Simulation summary

According to WC, elemental selenium in P3221 (at 4.5 GPa) (remark: doubtful: it includes the strain energy of another functional's geometry) has an enthalpy relative to the C2/m phase of -53.90 meV per atom.
According to r2SCAN+rVV10, chromous bromide in P-3m1 (at 3 GPa) (remark: doubtful: it includes the strain energy of another functional's geometry) has an enthalpy relative to the C2/m phase of 50.87 meV per atom.